## monoclinic zinc tin oxide (ZnSnO3) (space group C2/m)
HSE06@PBE results
computed energy gap: 2.33 eV
measured: ZnSnO3 (phase not stated): band gap = 3.5 eV (1e+20 carriers per cm³)

## tetragonal ScGe2NbO8 (space group I-4), under uniaxial strain of +2% in the [001] direction
HSE03 results
computed energy gap: 4.20 eV

## hcp Au (space group P63/mmc)
DFT (LDA) results
mean density of states in a window of roughly ±0.2 eV centred on E_F: 0.295 states/eV per atom
⟨v_F⟩: 12.88 10⁵ m/s

## rhombohedral zirconium tin oxide (Zr3SnO8) (space group R-3)
PW91 results
remark: doubtful: it includes the strain energy of another functional's geometry
ΔE_f: -2.91 eV per atom